Simulation summary

1. trigonal Ba2IO6H3 (P31m, no. 157): r²SCAN+rVV10 lowest optical phonon frequency at Γ 55 cm⁻¹, ω_max(Γ) with LO–TO splitting 3755 cm⁻¹, mean polar phonon frequency 133 cm⁻¹
2. defect chalcopyrite Ga2ZnTe4 (I-4, no. 82): r²SCAN+rVV10 lowest optical phonon frequency at Γ 61 cm⁻¹, ω_max(Γ) with LO–TO splitting 226 cm⁻¹, 1/ε_∞ − 1/ε_0 0.0241